First-principles data

Zr2RuGa8 (P4/mmm) by DFT (r2SCAN) -> Fermi-level density of states 0.39 per eV per atom
MnP4O12 (C2/c) by r2SCAN+U -> electron effective mass m_n* (density of states) 4.8 m_0, N_C (300 K) 2.6e+20 cm^-3, energy of the next same-spin conduction band above the lowest conduction band 0.40 eV, effective hole mass 7.5 m_0, m_dh* 13 m_0, valence-band effective DOS at 300 K 1.2e+21 cm^-3